Simulation summary

O₁₁Sr₄Zr₄ (Pm, monoclinic)
functional: r2SCAN+rVV10
density: 5.36 g/cm³
energy above competing phases: 58 meV/atom
cohesive energy: 6.79 eV/atom

CNTi₄ (P2₁/c, monoclinic)
functional: r²SCAN
density: 4.74 g/cm³
energy above competing phases: 0 meV/atom
cohesive energy: 6.30 eV/atom
states at Fermi level: 0.53 per eV per atom

Cd₂S₃Zn (Imm2, orthorhombic)
functional: r2SCAN+rVV10
density: 4.66 g/cm³
energy above competing phases: 11 meV/atom
cohesive energy: 3.09 eV/atom

CoO₆Sr₂W (C2/m, monoclinic)
functional: r2SCAN+U
density: 6.83 g/cm³
energy above competing phases: -37 meV/atom

NbRh (Pmma, orthorhombic)
functional: r²SCAN
density: 10.34 g/cm³
energy above competing phases: 25 meV/atom
cohesive energy: 6.36 eV/atom
states at Fermi level: 0.93 per eV per atom

Ag₂HfS₃ (Cmce, orthorhombic)
functional: r²SCAN
density: 6.68 g/cm³
energy above competing phases: 7 meV/atom
cohesive energy: 4.45 eV/atom

Cu3MgFe2O8 (R-3m)
functional: r2SCAN+U
density: 5.29 g/cm³
energy above competing phases: 60 meV/atom
states at Fermi level: 0.24 per eV per atom

CaHgF4 (P4/mmm)
functional: r2SCAN+rVV10
density: 6.41 g/cm³
energy above competing phases: 10 meV/atom
cohesive energy: 4.03 eV/atom